r2SCAN+U predicts that CaCoO₂ (calcium cobalt oxide) (P6₃mc) has a bulk elastic modulus of 115 GPa.
r2SCAN+rVV10 gives ZrTaV₂Se₆ (zirconium tantalum vanadium selenide) (P2₁) a formation energy from the elements of -1.16 eV/atom.
r2SCAN meta-GGA predicts that CoPd₅Pb₂Bi₂Se₄ (P2/m) has a formation energy from the elements of -0.32 eV/atom.
r2SCAN+rVV10 gives Cr₂IrSe₅ (chromium iridium selenide) (P1̄) a magnetic moment per atom of 0.68 μ_B/atom.
r2SCAN+U predicts that CsFeO₂ (cesium iron oxide) (Cmce) has a modulus of rigidity (G) of 10 GPa and an E-modulus of 28 GPa.
r2SCAN meta-GGA predicts that Hf₃ZnC₂ (hafnium zinc carbide) (P6₃/mmc) has a bulk elastic modulus of 154 GPa.
HSE06+D3 gives Mg₃SbAs (P3m1) a cell volume per atom of 22.2 Å3/atom.
r2SCAN meta-GGA predicts that Tb₂FeNiC₂ (terbium iron nickel carbide) (P4₂/mnm) (remark: 4f moments left out) has a maximum local magnetic moment of 1.77 μB, a μ_0M of 0.00 T, a modulus of the electron spin polarization P(E_F) of 0.00 % and an energy of the lowest non-ferromagnetic order relative to the ferromagnetic state of -43.1 meV per magnetic atom.
r2SCAN meta-GGA gives the Zr-Au-Al compound ZrAu₂Al₂ (F4̄3m) a cell volume per atom of 17.4 Å3/atom.
HSE06 fit to orders gives Fe₆Ta₄O₁₉ (iron tantalum oxide) (P3̄1m) (transition: Néel) a paramagnetic Curie temperature θ_p by energy-mapping analysis with HSE06 of -1285 K.
r2SCAN+U+rVV10 predicts that Co₃MoTeO₈ (P2₁2₁2) has a bulk elastic modulus of 85 GPa.
r2SCAN meta-GGA gives Mg₂P₃I (R3̄m) a mass density of 2.24 g/cm³, a decomposition energy ΔE_d (compound minus competing phases) of 151 meV/atom and a cohesive energy of 3.04 eV/atom.